First-principles data

formula & symmetry & case & functional & remark & surface energy [J/m²] \\
\hline
vacancy-ordered double perovskite Rb2SnBr6 & Fm-3m & (111) surface, 18.4 Å film & PW91 & doubtful: it includes the strain energy of another functional's geometry & 0.09 \\